formula; symmetry; system; functional; remark; result
AlP; -; sheet; r²SCAN; -; CBM depth below vacuum 2.75 eV
Hf2CN; R-3m; (11-20) facet, 4.8 Å film; GGA-PBEsol; -; work function 3.58 eV
GaInPAs; P3m1; Si atom occupying a Ga lattice site (next to 4 As), 1 in 9; PBE+D3(BJ); -; computed electronic gap between occupied and empty levels 0.000 eV
BP; -; (110) film, about 10 Å thick; WC; -; ionization potential (IP) 5.57 eV
ordered ZnS0.75Se0.25; Pm; Cl atom occupying a S lattice site (site 3 of 3), 8.33% Cl; DFT-LDA; -; "computed largest energy gap near the Fermi level 1.939 eV; computed electronic gap between occupied and empty levels 0.000 eV"
ordered Sb2Se0.5Te2.5; Cm; (010) facet, 8.5 Å film; PBE+D3(BJ); doubtful: it includes the strain energy of another functional's geometry; surface formation energy 0.66 J m⁻²
AgCu2AuSn2; I4mm; (100) surface, 6.3 Å film; PBE+D3; doubtful; average DOS within approximately ±0.2 eV of the Fermi level 0.401 states/eV per atom
CsCl-type RhY; -; (110) facet, 19.1 Å film; GGA-PBEsol; -; work function 3.64 eV
SiTe2; P-3m1; 2D form, 1 layer; LDA (VWN); -; average DOS within approximately ±0.2 eV of the Fermi level 0.449 states/eV per atom
Ti; Fm-3m; -; DFT-LDA; -; average DOS within approximately ±0.4 eV of the Fermi level 1.635 states/eV per atom
CrBr2Cl; -; 2D form; HSEsol; -; computed VBM–CBM gap 3.40 eV
AlGaAg2Se4; I-4; Cd atom occupying a Ga lattice site, 1 in 4; DFT-LDA; doubtful: it includes the strain energy of another functional's geometry; substitution energy E_sub 1.08 eV